formula; symmetry; case; method; largest atomic spin magnetic moment [Bohr magnetons]
CoTiRhSe4; Cm; (010) surface, 3.5 Å film; r2SCAN meta-GGA; 2.161